compound; symmetry; method; result
ScCoGeH2; P-6m2; r²SCAN+rVV10; "mass per unit volume 5.70 g/cm^3; ΔE vs. competing phases 89 meV per atom; cohesive energy 4.02 eV atom⁻¹; total density of states (TDOS) at EF 0.37 per eV per atom"
CoCrTe; F-43m; r2SCAN meta-GGA; "mass per unit volume 7.62 g/cm^3; ΔE vs. competing phases 307 meV per atom; cohesive energy 3.46 eV atom⁻¹; total density of states (TDOS) at EF 0.83 per eV per atom"
CrWN2; Amm2; r2SCAN meta-GGA; "mass per unit volume 10.77 g/cm^3; ΔE vs. competing phases 40 meV per atom; cohesive energy 5.88 eV atom⁻¹"
As2Te; P-3m1; r²SCAN+D4; "mass per unit volume 6.12 g/cm^3; ΔE vs. competing phases 53 meV per atom; total density of states (TDOS) at EF 0.05 per eV per atom"